DFT results

When SrCaIr3O8 (R3m) is calculated with LAK (remark: doubtful: it includes the strain energy of another functional's geometry), the mixing enthalpy with respect to R-3m Ca2Ir3O8 and R-3m Sr2Ir3O8 is 4.564 meV/atom.